Q: What does GGA-PBEsol give for Ni3 cluster on Ti(0001) (lowest-energy structure found, unreacted with the surface) (remark: the same calculation in r2SCAN+rVV10 missed its lab check; the program warned about an electronic state; the slab's magnetism may be an artefact)?
A: The average adatom–adatom binding energy per atom of the cluster, isolated-adatom reference (positive = attractive) is 0.12 eV, the ΔE for detaching one adatom to infinite separation on the surface is 0.24 eV, the energy per atom relative to the bulk metal is -0.26 eV and the average binding energy per atom of the supported cluster, free-atom reference (positive = bound) is 5.72 eV.

Task: estimate the r²SCAN+rVV10+SOC result for a free-standing 2H-MoTe2 monolayer containing O_Te next to V_Te in the opposite Te sublayer (remark: such values missed their lab check).
Answer: (+2/+1) double donor level above the valence band -0.56 eV, (+2/+1) double donor level below the conduction band 1.59 eV, (+2/+1) charge transition level relative to the vacuum level -5.50 eV, (+1/0) donor level above the valence band -0.25 eV, (+1/0) donor level below the conduction band 1.28 eV and (+1/0) charge transition level relative to the vacuum level -5.19 eV